With HSE06, we obtain for a gallium atom occupying a tin lattice site in La$_{3}$Sn$_{4}$Bi (space group I4/mcm, #140) (site fraction 1/16) a substitutional energy of -0.1 eV.

With PBEsol+DMFT, we obtain for the Ti$_{2}$CrRh (1 1 0) surface (space group P4/mmm, #123) (6.4 Å slab) a highest long-lived on-site d-electron moment in the paramagnetic (PM) phase of 2.835 μB and a highest instantaneous on-site magnetic moment of the d electrons of 3.281 μB.

Calculations on a mercury atom occupying a zinc lattice site (site 1 of 2) in Mg$_{2}$CdZn$_{2}$Te$_{5}$ (space group P1, #1) (site fraction 1/6) with PBEsol yield a theoretical largest E$_{g}$ near the Fermi energy of 1.010 eV and a theoretical highest occupied to lowest unoccupied eigenvalue gap of 1.010 eV.

With HSE06, we obtain for the AgCu$_{2}$Al (1 1 0) surface (space group P4mm, #99) (10.9 Å slab) a near-Fermi-level density of states (DOS, window half-width ≈ 0.2 eV) of 0.287 states/eV per atom.

With r2SCAN+D3(BJ)-ATM, we obtain for the (001) surface of Ag2ClF2 (space group Fddd) (9.5 Å film) a work function of 6.5 eV.

With optB86b-vdW, we obtain for the (001) surface of Ba2In2O5 (space group C2/m) (5.9 Å film) (remark: doubtful: it includes the strain energy of another functional's geometry) a γ$_{surf}$ of 1.3 J/m².

With HSE06, we obtain for CaScAuTe3 (space group P21/m) (remark: doubtful: it includes the strain energy of another functional's geometry) an E$_{form}$ of -1.2 eV/atom.

Calculations on the (010) surface of MgTiAu4 (space group Cmmm) (4.3 Å film) with PBEsol yield a work function of 5.0 eV.

Calculations on Ba6HfZr3O14 (space group Amm2) with r²SCAN yield an E$_{form}$ of -3.5 eV/atom.

Calculations on the Ta$_{3}$V$_{2}$C$_{5}$ (1 0 0) surface (space group C2/m, #12) (4.4 Å slab) with r²SCAN yield a mean NN distance of 1.978 Å, a film thickness (nucleus to nucleus) of 3.235 Å and a smallest interatomic separation of 1.888 Å.

With LDA, we obtain for LaCr4Se8 (space group R-3m) a near-Fermi-level density of states (DOS, window half-width ≈ 0.4 eV) of 0.489 states/eV per atom, a degree of spin polarisation around E$_{F}$ of 77.74 % and a largest on-site spin moment of 2.787 μB.

Calculations on C substituting for N in HfMoN (space group P3m1) (1 in 9) with HSE06 yield a near-Fermi-level density of states (DOS, window half-width ≈ 0.4 eV) of 0.276 states/eV per atom.

Calculations on PbB2Se4 (space group I422) with MACE-MPA-0 (machine-learned potential) yield a cell volume per atom of 23 Å^3/atom.

Calculations on a neutral In interstitial in Co2In3 (space group P-3m1) (30-atom cell) with r²SCAN yield a greatest distance moved by any host atom of 0.355 Å.

With vdW-DF, we obtain for a neutral lanthanum-site vacancy (6-fold site) in La$_{4}$N$_{2}$O$_{3}$ (space group C2/m, #12) (45 atoms per supercell) a cell spin magnetic moment of 3 μB and a largest on-site spin moment of 0.948 μB.

Calculations on Au$_{4}$Si (space group C222$_{1}$, #20) with HSE12s yield a theoretical E$_{g}$ of 0.0 eV.